DFT results

formula & space group & case & theory & remark & result \\
\hline
vapor-phase Ir(SiH3)(CO)4 splitting into neutral Ir(CO)4 and SiH3 fragments & - & - & ωB97M-V//ωB97X-D3(BJ) & not checked against measurements & bond dissociation energy at 0 K 3.02 eV \\
dissociative electron attachment to gas-phase Zn(SH)2 producing Zn(SH)⁻ and SH & - & - & CCSD(T)//ωB97X-D3(BJ) & not checked against measurements & thermochemical threshold energy at 0 K 1.87 eV \\
a-Ga2O3 & - & Ga atom (bonded to 4 O; 2.69 Å from the defect) at an O vacancy (charge +2; the missing O was bonded to 3 Ga; nearest metals Ga at 2.1 Å, Ga at 2.1 Å, Ga at 2.3 Å, Ga at 2.7 Å and Ga at 3.1 Å) & r2SCAN meta-GGA & such values missed their lab check; a learned potential made the glass & quadrupole coupling C_Q of ⁷¹Ga 14.6 MHz; field-gradient asymmetry η 0.36 \\
isolated system of one neutral manganese atom and one neutral indium atom & - & lowest of the calculated electronic states & scalar-relativistic r2SCAN & - & highest occupied orbital energy (0.7 Å apart) -4.69 eV; highest occupied orbital energy (0.8 Å apart) -4.89 eV; highest occupied orbital energy (0.9 Å apart) -4.96 eV; highest occupied orbital energy (1 Å apart) -3.98 eV; highest occupied orbital energy (1.1 Å apart) -4.61 eV; highest occupied orbital energy (1.2 Å apart) -4.77 eV \\
non-crystalline Al2O3 with an areal fluorine density of 7.2 atoms nm⁻² & - & reaction F* + aniline → NHPh* + HF, surface cell area 1.11 nm², p = 10 Pa & transition-state theory on rev-vdW-DF2//r2SCAN+rVV10 & this method missed its lab check on sticking probabilities; includes a rearrangement of the surface; one patch of a glass that a learned potential made; the slab has a lower form & Arrhenius activation energy of the reaction from the adsorbed state (250 °C) 2.14 eV; log10 of the rate constant of the reaction from the adsorbed state in s⁻¹ (250 °C) -7.6 \\
elementary step SiBrI* + * → SiBr* + I* on TaSi2(10-12) with Si termination & - & - & harmonic transition-state theory on RPBE//rev-vdW-DF2 & - & log10 of the forward rate constant in s⁻¹ (200 °C) 12.1; log10 of the forward rate constant in s⁻¹ (300 °C) 12.2; log10 of the forward rate constant in s⁻¹ (400 °C) 12.2 \\
(2×2)-O/Ru(0001) (0.25 ML, hcp hollow) & - & surface Ru atom (bonded to H and 9 Ru; 1.2 Å below the adsorbate-free surface's top heavy atom) beside the adsorbed product of the step ZnEt2 → ZnEt* + Et*, surface concentration Γ = 0.99 nm⁻² & r2SCAN+rVV10 & the product may have lower forms & bond length Ru-H 2.06 Å; shortest bond length Ru-Ru 2.57 Å; longest bond length Ru-Ru 2.72 Å \\
orthorhombic rhodium silicide (Rh2Si) & Pnma & (1 0 1) face, outer planes as cut: Rh/Rh/Si/Si at depths of 0.0/0.2/0.5/1.5 Å, axes: 5.5 × 3.9 × 7.4 Å & r2SCAN+rVV10//rev-vdW-DF2 & not checked against measurements & work function 4.59 eV \\
hexagonal ReB2 & P63/mmc & - & RPBE & not checked against measurements & ballistic conductance per area (across the (0001) plane) 0.892 ×10¹⁵ S/m²; ballistic conductance per area (across the (10-10) plane) 0.463 ×10¹⁵ S/m²; ballistic conductance per area (across the (11-20) plane) 0.455 ×10¹⁵ S/m²; ballistic conductance per area (across the (10-11) plane) 0.574 ×10¹⁵ S/m²; ballistic conductance per area (mean over all planes) 0.675 ×10¹⁵ S/m² \\
amorphous InGaZnO4 & - & O atom (neighbours Ga at 1.90 Å (which has 5 O), In at 2.09 Å (6 O), In at 2.10 Å (5 O); 2.55 Å from the defect) at an O vacancy (charge +2; the missing O was bonded to 2 In and 1 Zn; nearest metals Zn at 2.1 Å, In at 2.2 Å, In at 2.4 Å, Ga at 3.1 Å and Ga at 3.4 Å) & r2SCAN with a full core hole & such values missed their lab check; a learned potential made the glass & shift of the onset of the O K-edge absorption (relative to the same atom without the defect) -0.16 eV; shift of the centroid of the O K-edge absorption (relative to the same atom without the defect) -0.40 eV \\
peroxide defect (q = +2) formed by hole self-trapping in amorphous In-Zn oxide with In:Zn = 1:1 & - & on atoms within a few Å of an O site at the top of the valence band, originally bonded to Zn at 1.97 Å, Zn at 2.05 Å, In at 2.15 Å, In at 2.19 Å & HSE06 hybrid DFT & a learned potential made the glass; not checked against measurements, and a related check on crystals missed; one site in one model; includes a lasting rearrangement of the glass & transition level below conduction band (+2/0) 1.00 eV; transition level above valence band (+2/0) 1.09 eV \\
an adlayer of C2H4 on Al/Rh-terminated RhAl(110) & - & 1.01 nm² cell & optB88-vdW//rev-vdW-DF2 & not checked against measurements & mean adsorption energy per adsorbate (negative if bound) (1.0 per nm²) -1.03 eV; mean adsorption energy per adsorbate (negative if bound) (2.0 per nm²) -1.05 eV; mean adsorption energy per adsorbate (negative if bound) (3.0 per nm²) -0.98 eV; mean adsorption energy per adsorbate (negative if bound) (4.0 per nm²) -0.93 eV; mean adsorption energy per adsorbate (negative if bound) (4.9 per nm²) -0.81 eV; mean adsorption energy per adsorbate (negative if bound) (5.9 per nm²) -0.77 eV \\
cubic cobalt silicide (CoSi2) & Fm-3m & vacancy-mediated Cu diffusion, occupying the Si lattice site, associated with a missing Si atom & r2SCAN meta-GGA & a structure wasn't relaxed in its final electronic state & Bader charge of Cu (in the lowest state) 0.08 e; magnetic moment of Cu (in the lowest state) 0.0 μB; relaxation volume (in the lowest state) -4.1 Å³; shortest Cu-Co distance (in the lowest state) 2.33 Å; shortest Cu-Si distance (in the lowest state) 2.57 Å \\
a-SiO2 with 4.1 surface OH sites per nm² & - & band of the antisymmetric Si-O stretch of O bonded to two Si (mixed with the antisymmetric N-C stretch of CH3 bonded to N; rock of CH3 bonded to N; one mode per cell) at the reacting site after the step O-H* + SiMe2(NMe2)2 → O-SiMe(NMe2)2* + CH4, A_cell = 1.5 nm² & r2SCAN+rVV10 & not checked against measurements; one small patch, and a learned potential made the glass; the product may have lower forms & infrared intensity (per cell, field normal to the surface) 110 km/mol \\
isolated system of one neutral arsenic atom and one neutral tungsten atom & - & lowest-lying state found, measured from the free-atom dissociation limit & scalar-relativistic CCSD(T) & not checked against measurements; lacks spin-orbit coupling, which matters here; less sure, as one determinant describes the pair poorly & interaction energy (1.2 Å apart) 75.84 eV \\
gas-phase dissociative ionization e⁻ + Al(dmae) → Al⁺ + dmae + 2 e⁻ & - & dmae: 2-dimethylaminoethoxo & CCSD(T)//ωB97X-D3(BJ) & not checked against measurements & thermochemical threshold energy at 0 K 11.36 eV \\
amorphous In-Ga-Zn-O (In:Ga:Zn = 1:2:1) & - & Ga atom (with a share of the trapped electrons; neighbours O at 1.83, 1.89 and 1.91 Å; nearest metal In at 2.92 Å; 1.68 Å from the defect) at an O vacancy (charge 0; the missing O was bonded to 1 In and 2 Ga; nearest metals In at 1.6 Å, Ga at 1.7 Å, Ga at 2.9 Å, In at 3.1 Å and Zn at 3.4 Å) & r2SCAN meta-GGA & not checked against measurements; a learned potential made the glass; includes a lasting rearrangement of the glass; with the core hole its sign may differ & initial-state Ga 1s binding-energy shift (relative to its element's mean in the defect-free film) 0.17 eV; initial-state Ga 1s binding-energy shift (relative to the same atom without the defect) 0.17 eV \\
interstitial Cu at the Σ19 (331)[1-10] symmetric tilt grain boundary in diamond-cubic Si & - & charge +1e, solute coverage 1/0.97 nm⁻² & HSE06 hybrid DFT & not checked against measurements; no finite-size charge correction & segregation energy from an interstitial site in bulk Si (negative if bound) (most stable site) -0.29 eV \\
CH2N* dissociation into CH2* and N* on the Si-terminated C49-TiSi2(021) surface (a < c < b) & - & - & harmonic transition-state theory on r2SCAN+rVV10//rev-vdW-DF2 & the same calculation in rev-vdW-DF2 missed its lab check on barriers & log10 of the forward rate constant in s⁻¹ (200 °C) 4.0; log10 of the forward rate constant in s⁻¹ (300 °C) 5.6; log10 of the forward rate constant in s⁻¹ (400 °C) 6.8; log10 of the backward rate constant in s⁻¹ (300 °C, per site at unit coverages) -1.5 \\
clean cobalt (0001) surface & - & reaction MoCl5 → MoCl4* + Cl* at a full inhibitor layer of acetylacetone (enol) (bound by Hacac → C5H7O2* + ½ H2; 2.7 per nm²), less one molecule per cell,, slab cell with a surface area of 1.47 nm² & r2SCAN+rVV10 & - & reacting Mo-Cl distance at the transition state 3.03 Å; reacting Cl-Co distance at the transition state 2.30 Å \\
Ga-Zn-O in the amorphous phase (Ga:Zn at. ratio 5:1) & - & Zn atom (bonded to 3 O; to 4 O without the defect; 3.18 Å from the defect) at interstitial H (charge -1; as a hydroxyl; nearest metals Ga at 2.5 Å, Ga at 2.6 Å, Ga at 2.6 Å, Ga at 2.7 Å and Ga at 2.8 Å) & r2SCAN meta-GGA & such values missed their lab check; a learned potential made the glass; metals trap two of the electrons, and in HSE06 such forms are almost never as stable as charge +1 & quadrupole coupling C_Q of ⁶⁷Zn 45.2 MHz; field-gradient asymmetry η 0.63 \\
the reaction SiBrCH3* → SiCH3* + Br* on Si-terminated hexagonal MoSi2(10-11) & - & - & RPBE//rev-vdW-DF2 & not checked against measurements; the surface itself rearranges & reaction energy (each species adsorbed separately) -0.46 eV \\
polar orthorhombic Hf0.5Zr0.5O2 (space group 29) with cation-site Al at 6.25% and compensating O vacancies on 1.56% of the O sublattice & - & σ = 0, Hf15Zr15Al2O63 SQS (one configuration), monodomain, direction 1 = longest axis, direction 3 = +P defined from the fluorite structure & DFT-LDA & not checked against measurements & piezoelectric constant d33 -2.6 pm/V; piezoelectric constant d31 -2.6 pm/V; piezoelectric constant d32 -2.3 pm/V; piezoelectric constant d15 -4.7 pm/V; piezoelectric constant d24 13.9 pm/V; piezoelectric constant d33,f of a clamped film (along c) -4.21 pm/V \\
reaction step from N(CH3)2* and HCOOH* to HN(CH3)2* and HCOO* on the Mo(321) facet & - & - & optB88-vdW//rev-vdW-DF2 & not checked against measurements & reaction energy (each species adsorbed separately) -0.28 eV \\